Calculated properties

According to r2SCAN, an O atom (bonded to 1 In and 2 Ga; 2.84 Å from the defect) at an O vacancy holding two H (charge 0; as two H on metals; the missing O was bonded to 2 Ga; nearest metals Ga at 1.7 Å, Ga at 1.9 Å, Ga at 2.6 Å, In at 3.4 Å and In at 3.5 Å) in amorphous InGaO_x (In/Ga = 1/2) (remark: such values missed their lab check; a learned potential made the glass; includes a lasting rearrangement of the glass) has a quadrupole coupling C_Q of ¹⁷O of 5.27 MHz and a field-gradient asymmetry η of 0.20. At the r2SCAN level, an O atom (bonded to 3 Ga; to 4 Ga without the defect; 2.50 Å from the defect) at an O vacancy holding one H (charge -1; as H on metal; the missing O was bonded to 3 Ga; nearest metals Ga at 1.4 Å, Ga at 1.9 Å, Ga at 2.0 Å, Ga at 3.2 Å and Ga at 3.5 Å) in amorphous InGaO_x (In/Ga = 1/5) (remark: such values missed their lab check; a learned potential made the glass; metals trap two of the electrons, and in HSE06 such forms are almost never as stable as charge +1; the sign means little, as η is near 1) shows a quadrupole coupling C_Q of ¹⁷O of -5.33 MHz and a field-gradient asymmetry η of 0.95. According to HSE06 on r2SCAN geometries, an O atom (bonded to 3 In and 1 Ga; 3.31 Å from the defect) at interstitial H (charge -1; as a hydroxyl; nearest metals In at 2.8 Å, In at 2.9 Å, Ga at 2.9 Å, In at 3.0 Å and In at 3.1 Å) in amorphous InGaO_x (In/Ga = 2/1) (remark: such values missed their lab check; a learned potential made the glass; metals trap two of the electrons, and in HSE06 such forms are almost never as stable as charge +1; includes a lasting rearrangement of the glass) has a quadrupole coupling C_Q of ¹⁷O of 2.99 MHz. At the r2SCAN level, an O atom (bonded to 4 In; 3.59 Å from the defect) at an O vacancy holding two H (charge +2; as one H on metal and a hydroxyl; the missing O was bonded to 4 In; nearest metals In at 2.0 Å, In at 2.3 Å, In at 2.4 Å, In at 2.9 Å and In at 4.0 Å) in amorphous In$_{2}$O$_{3}$ (a-In$_{2}$O$_{3}$) (remark: such values missed their lab check; a learned potential made the glass) shows a quadrupole coupling C_Q of ¹⁷O of 2.25 MHz and a field-gradient asymmetry η of 0.61. At the LAK on r2SCAN geometries level, an O atom (bonded to 3 In at 2.08 to 2.21 Å) in amorphous In-Ga-Zn oxide (In:Ga:Zn = 3:2:1) (defect-free, quenched sample 4) (remark: such values missed their lab check; a learned potential made the glass) shows a quadrupole coupling C_Q of ¹⁷O of 5.14 MHz. According to LAK on r2SCAN geometries, an O atom (bonded to 2 In and 2 Zn; 3.03 Å from the defect) at an O vacancy (charge +2; the missing O was bonded to 3 In; nearest metals In at 2.1 Å, In at 2.5 Å, In at 2.8 Å, Zn at 3.0 Å and Zn at 3.3 Å) in amorphous InZnO_x (In/Zn = 2/1) (remark: such values missed their lab check; a learned potential made the glass; includes a lasting rearrangement of the glass) has a quadrupole coupling C_Q of ¹⁷O of 3.27 MHz. At the HSE06 on r2SCAN geometries level, an O atom (bonded to 1 In and 2 Ga; 2.77 Å from the defect) at an O vacancy holding one H (charge -1; as H on metal; the missing O was bonded to 2 In and 2 Ga; nearest metals Ga at 2.3 Å, In at 2.3 Å, Ga at 2.5 Å, In at 2.7 Å and Ga at 2.8 Å) in amorphous InGaO_x (In/Ga = 1/1) (remark: such values missed their lab check; a learned potential made the glass; it may ionize in a larger cell; metals trap two of the electrons, and in HSE06 such forms are almost never as stable as charge +1) shows a quadrupole coupling C_Q of ¹⁷O of 5.24 MHz. According to HSE06 on r2SCAN geometries, an O atom (bonded to 3 Ga; 3.57 Å from the defect) at interstitial H (charge +1; as a hydroxyl; nearest metals Ga at 2.3 Å, Ga at 2.4 Å, Ga at 2.6 Å, Zn at 2.6 Å and Ga at 3.1 Å) in amorphous GaZnO_x (Ga/Zn = 5/1) (remark: such values missed their lab check; a learned potential made the glass) has a quadrupole coupling C_Q of ¹⁷O of 6.21 MHz.